Computed values

Q: What does rVV10 give for Ga2Te2S3 (C2/m, monoclinic)?
A: The electron band mass is 0.13 m_e.

Task: estimate the DFT-r2SCAN result for CaMg2Al6C6 (P-31m, trigonal).
Answer: electron band mass 0.43 m_e

Task: estimate the DFT-r2SCAN result for LiBa2AgAs2 (P-6m2, hexagonal) (remark: doubtful).
Answer: electron band mass 0.09 m_e

Task: estimate the DFT-HSE06 result for LuAgOS (Cmme, orthorhombic).
Answer: electron band mass 0.75 m_e

Task: estimate the DFT (LDA) result for MgZnBe2Se4 (I-4, tetragonal).
Answer: electron band mass 0.37 m_e

Q: What does DFT-HSE06 give for CsBaIrH6 (F-43m) (remark: doubtful)?
A: The electron band mass is 1.17 m_e.

Q: What does EV93 give for Zn5S3SeTe (Imm2)?
A: The electron band mass is 0.19 m_e.

Task: estimate the rVV10 result for Na2CdSTe (P3m1).
Answer: electron band mass 0.12 m_e